{"compound": "molybdenum disilicide", "space_group": "I4/mmm, no. 139", "system": "F(i) diffusion, at the highest saddle for diffusion within the (001) plane, F next to 2 Si and 1 Mo", "method": "r2SCAN", "closest F-Si contact [Å]": 1.68, "closest F-Mo contact [Å]": 2.09, "distance from F to the nearest ideal Si lattice site [Å]": 1.11, "F jump distance [Å]": 1.86}